Simulation summary

HSE06 predicts that an oxygen vacancy next to an oxygen vacancy in m-HfO2 (charge +1, spin 1/2, on the O site with 4 Hf at a mean 2.20 Å and the O site with 3 Hf at a mean 2.08 Å, about C1 symmetry, nucleus: Hf with 5 O at 2.03 to 2.23 Å, 3.43 Å from the atom with the most spin) (remark: hardly checked against measurements for such a metal; the orbital term is left out, and may be large; the isotropic part lacks core polarization) has a smallest-magnitude principal value of the ¹⁷⁷Hf hyperfine tensor of 2.01 MHz, a ¹⁷⁷Hf principal hyperfine coupling constant (middle by magnitude) of -20.0 MHz and a principal component of A(¹⁷⁷Hf) with the largest absolute value of -27.4 MHz.